Calculated properties

Q: What does PBEsol give for the band of the O-H stretch of hydrogen-bonded OH bonded to Si (one mode per cell) at the reacting site after the step B-O-H* + HfCl4 → B-O-HfCl3* + HCl (earlier: BCl3 binds at O-H and loses Cl as HCl, then H2O replaces the grafted group's Cl with OH, releasing HCl (twice)) on low-cristobalite SiO2(101) (single-silanol coverage: 4.9 nm⁻²) (1.6 nm² supercell) (remark: the product may have lower forms)?
A: The mean bond length ⟨r⟩ of the stretching bonds is 1.005 Å.

Q: What does r2SCAN on HSE06 geometries give for the Pd_Ga defect in monoclinic gallium sesquioxide (charge 0, spin 1/2, on the Ga site with 6 O at a mean 2.00 Å, about C1 symmetry, nucleus: O with 2 Ga at 1.83 to 1.84 Å and 1 Pd at 2.00 Å, 2.0 Å from the atom with the most spin)?
A: The CQ(¹⁷O) is 8.09 MHz and the net spin within the atom's Voronoi cell is 0.004 electrons.

Task: estimate the r2SCAN+rVV10//rev-vdW-DF2 result for SiCl2N(CH3)2* dissociation to N(CH3)2* + SiCl2* on Mo5Si3(110)-Si (remark: not checked against measurements).
Answer: energy of reaction with all species adsorbed separately -0.49 eV

Task: estimate the r2SCAN result for an O atom (bonded to 3 Ga; 2.77 Å from the defect) at an O vacancy (charge 0; the missing O was bonded to 2 Ga and 1 Zn; nearest metals Ga at 1.6 Å, Ga at 1.9 Å, Zn at 2.6 Å, Ga at 3.0 Å and Ga at 3.1 Å) in amorphous indium gallium zinc oxide with an atomic ratio of In:Ga:Zn = 1:2:1 (remark: not checked against measurements; a learned potential made the glass; with the core hole its sign may differ).
Answer: initial-state chemical shift of the O 1s binding energy from its mean in the defect-free film 0.54 eV and initial-state chemical shift of the O 1s XPS binding energy from the same atom's defect-free value 0.27 eV